Simulation summary

rocksalt GeC by PBEsol → formation energy from the elements 1.13 eV/atom
Sr2TiRuO6 in P4/mmm by MACE-MPA-0 (machine-learned potential) → formation energy from the elements -2.60 eV/atom
TaLi4KO5 in P-1 by MS2 (remark: doubtful: it includes the strain energy of another functional's geometry) → formation energy from the elements -2.41 eV/atom
thortveitite-type V2Cd2O7 by PBE → formation energy from the elements -1.97 eV/atom